First-principles data

crystal & symmetry & system & functional & WF [eV] \\
\hline
CoNi$_{2}$ & - & slab model of the (001) surface, about 12 Å thick ({111} on the underlying cubic axes), with Cu for the outermost Ni & GGA-PBEsol & 5.1 \\
Ti2RuB2 & P4/mbm & (100) surface, 5.8 Å film & r²SCAN & 3.8 \\